DFT results

With r2SCAN, we obtain for Sc4Mg3Ag (P4/mmm) a ρ × λ (worst axis) of 19.1 ×10⁻¹⁶ Ω m².
With r2SCAN shifted to the HSE06 gap, we obtain for Cd3NpO6 (R-3) a n(E ⊥ c) at 589 nm of 2.16 and a real part of the refractive index for E ∥ c at 589 nm of 2.14.